Simulation summary

monolayer of WSe2, one impact of a neutral 25 eV Kr atom, incident along the normal, on a line that passes 0.51 Å from Se at the top and 1.48 Å from W 1.7 Å below the top, slab at 0 K, at the moment of the greatest force on the projectile; r2SCAN molecular dynamics (remark: one trajectory, not a mean); force on the bombarding species: 31.7 eV/Å; distance from the impinging particle to its closest selenium neighbor: 1.80 angstrom; depth of the impinging particle referenced to the topmost atom of the host (positive downwards): -1.40 angstrom; kinetic energy of the projectile: 6.17 eV
rearranged form of bare β-Si3N4(0001), one impact of a neutral 5 eV O atom, incident along the normal, aimed at a point 0.1 Å from the highest Si atom, on a line that passes 0.10 Å from Si 0.6 Å below the top and 1.66 Å from N at the top, slab at 0 K, at the moment of the greatest force on the projectile; r2SCAN molecular dynamics (remark: one trajectory, not a mean); force on the bombarding species: 34.0 eV/Å; distance from the impinging particle to its closest silicon neighbor: 1.28 angstrom; depth of the impinging particle referenced to the topmost atom of the host (positive downwards): -0.71 angstrom
(2×1) O overlayer of 0.5 ML coverage on Mo(110), O in threefold hollows, one impact of a neutral 50 eV Ar atom, incident along the normal, on a line that passes 0.97 Å from Mo 0.1 Å below the top and 1.70 Å from Mo at the top, slab at 0 K, at the moment of the greatest force on the projectile; r2SCAN molecular dynamics (remark: one trajectory, not a mean); force on the bombarding species: 70.0 eV/Å; distance from the impinging particle to its closest molybdenum neighbor: 1.49 angstrom; depth of the impinging particle referenced to the topmost atom of the host (positive downwards): -0.89 angstrom; kinetic energy of the projectile: 22.59 eV
bare p(2×2)-reconstructed Si₀.₅Ge₀.₅(100) surface with buckled dimers, one impact of a neutral 5 eV H atom, incident along the normal, aimed at a point 0.1 Å from the highest Si atom, on a line that passes 0.10 Å from Si 0.9 Å below the top and 1.97 Å from Ge 3.1 Å below the top, slab at 0 K, at the moment of the greatest force on the projectile; r2SCAN molecular dynamics (remark: one trajectory, not a mean); force on the bombarding species: 35.0 eV/Å; distance from the impinging particle to its closest silicon neighbor: 0.95 angstrom; depth of the impinging particle referenced to the topmost atom of the host (positive downwards): -0.02 angstrom; kinetic energy of the projectile: 0.26 eV
initially bare TiN(100), after adding 8.4 O per nm², one impact of a neutral 25 eV Ar atom, incident along the normal, on a line that passes 1.91 Å from O 0.2 Å above the top and 0.89 Å from N 2.0 Å below the top, slab at 0 K, at the moment of the greatest force on the projectile; r2SCAN molecular dynamics (remark: one trajectory, not a mean); force on the bombarding species: 35.3 eV/Å; distance from the impinging particle to its closest titanium neighbor: 1.65 angstrom; depth of the impinging particle referenced to the topmost atom of the host (positive downwards): 0.87 angstrom; kinetic energy of the projectile: 6.17 eV
p(2×2)-reconstructed Si(100) (initially bare, buckled dimers) after an uptake of 13.5 F atoms nm⁻², one impact of a neutral 25 eV H atom, incident along the normal, on a line that passes 0.72 Å from F 1.0 Å above the top and 1.81 Å from Si 0.2 Å below the top, slab at 0 K, at the moment of the greatest force on the projectile; r2SCAN molecular dynamics (remark: one trajectory, not a mean); force on the bombarding species: 69.4 eV/Å; distance from the impinging particle to its closest silicon neighbor: 0.78 angstrom; kinetic energy of the projectile: 9.77 eV
adsorbate-free MgO(100), one impact of a neutral 5 eV H atom, incident along the normal, aimed at a point 0.1 Å from the highest Mg atom, on a line that passes 0.10 Å from Mg at the top and 0.09 Å from O 2.1 Å below the top, slab at 0 K, at the moment of the greatest force on the projectile; r2SCAN molecular dynamics (remark: one trajectory, not a mean); force on the bombarding species: 19.0 eV/Å; distance from the impinging particle to its closest magnesium neighbor: 1.09 angstrom; depth of the impinging particle referenced to the topmost atom of the host (positive downwards): -1.02 angstrom; kinetic energy of the projectile: 0.09 eV
amorphous SiO₂ with 4.1 nm⁻² Si-CH₃, one impact of a neutral 25 eV Xe atom, incident along the normal, on a line that passes 0.98 Å from H 1.2 Å above the top and 1.54 Å from H 1.4 Å above the top, slab at 0 K, at the moment of the greatest force on the projectile; r2SCAN molecular dynamics (remark: one trajectory, not a mean; a learned potential made the glass); force on the bombarding species: 9.3 eV/Å; distance from the impinging particle to its closest hydrogen neighbor: 2.07 angstrom; depth of the impinging particle referenced to the topmost atom of the host (positive downwards): -1.84 angstrom